Computed values

theta-Al2O3 (C2/m), Ga on Al's site by HSE06 (remark: at or just beyond a band edge in HSE06) -> transition level above valence band (0/-1) 6.81 eV, transition level below conduction band (0/-1) -0.24 eV
sinoite (N2OSi2), O-on-N antisite defect next to F substituting for O by HSE06 -> metastable transition level above valence band (+2/+1) 3.79 eV, metastable transition level below conduction band (+2/+1) 2.82 eV, metastable transition level above valence band (+1/0) 1.38 eV, metastable transition level below conduction band (+1/0) 5.22 eV, metastable transition level above valence band (0/-1) 5.82 eV, metastable transition level below conduction band (0/-1) 0.78 eV
BaMg2P2 (#164), P vacancy by r2SCAN+rVV10 with HSE06 band edges (remark: further charges may be stable) -> unpaired electrons (charge +3) 0.00, unpaired electrons (charge +2) 1, unpaired electrons (charge +1) 0.00
CuAu-ordered GaAlAs2 (P-4m2), interstitial As by r2SCAN with HSE06 band edges -> unpaired electrons (charge +3) 0.00, unpaired electrons (charge +1) 0.00, unpaired electrons (charge 0) 1, unpaired electrons (charge -1) 0.00
EuInPt4(110) surface (#216), outermost layer EuPt2In, subsurface 2 Pt by r²SCAN -> work function 3.68 eV
As2O6Pd(10-10) surface (#162), outermost layer 2 O, subsurface As by r²SCAN -> filled surface states above valence top 0.74 eV, empty surface states below conduction bottom 0.19 eV, tensile surface stress averaged over directions 1.7 N/m
ordered Cd0.75Zn0.25Se (#215), Se vacancy, defect formation energy minimized over growth conditions by r2SCAN+rVV10 with HSE06 band edges -> formation energy with Fermi level in mid gap 1.33 eV
chalcopyrite As2BeSi by r²SCAN -> nearest neighbours (Be–As) 2.26 Å, nearest neighbours (Si–As) 2.36 Å
AsLiO3(010) surface (#15), outermost layer Li, subsurface a half layer of O and Li by r²SCAN -> tensile surface stress averaged over directions 0.6 N/m
Ge2LaRu2 (#139), neutral Ge vacancy, germanium-rich environment by r²SCAN -> unrelaxed formation energy 4.63 eV, change of net moment 0.0 μB
AsSc3Te3(11-20) surface (#176), outermost layer a half layer of As, subsurface Sc by r2SCAN+rVV10 -> tensile surface stress averaged over directions 0.7 N/m
pyrochlore O7Ti2Tm2, Ti-on-Tm antisite defect by HSE06 (remark: 4f levels left out) -> transition level above valence band (+1/0) 3.36 eV, transition level below conduction band (+1/0) 1.05 eV